First-principles data

* trigonal N$_4$Sc$_2$Zr$_3$(10$\bar{1}$0) surface in P$\bar{3}$m1, trigonal, 11.1 Å thick film: r2SCAN+D3(BJ)-ATM electronic density of states near the Fermi level (within about 0.2 eV) 0.441 states/eV per atom
* Hf2TaSe3Te3 in Cm: r2SCAN+D3(BJ) electronic density of states near the Fermi level (within about 0.2 eV) 0.357 states/eV per atom
* tetragonal CuSr$_2$ in I4/mcm, tetragonal: r2SCAN electronic density of states near the Fermi level (within about 0.2 eV) 0.785 states/eV per atom
* tetragonal IrNb$_2$Si$_2$(100) surface in P4/mbm, tetragonal, 12.2 Å thick film: LDA electronic density of states near the Fermi level (within about 0.2 eV) 0.700 states/eV per atom